4H-SiC (space group P6₃mc) in which Mg replaces 2.78% of the C atoms (1.3×10²¹ cm⁻³), periodic array of neutral dopants, site beside 4 Si (quasi-cubic), at the undoped r2SCAN lattice, site symmetry 1, no spin-orbit coupling by r2SCAN meta-GGA (remark: not checked against measurements; another form is close in energy, and other methods may prefer it) -> calculated ε̄ − E_V of the second-lowest in-gap impurity band 1.84 eV, calculated bottom of the second-lowest impurity band in the gap above the valence band edge 1.70 eV, calculated top of the second-lowest impurity band in the gap above the valence band edge 1.99 eV, band filling of the second-lowest impurity band inside the gap 100 %, Mg-projected weight of the second-lowest impurity band within the bandgap 3 %, share of the second-lowest impurity band in the gap residing on Mg's neighboring atoms 34 %